Calculated properties

We ran LAK on AlInPSb [P2221, no. 17] and found that its computed energy band gap is 0.97 eV.